amorphous InGaZnO4, Ga atom (bonded to 4 O at 1.79 to 1.90 Å), defect-free, quenched sample 3
functional: r2SCAN with semicore states
remark: such values missed their lab check; a learned potential made the glass
⁷¹Ga quadrupole coupling C_Q (eQV_zz/h): -15.7 MHz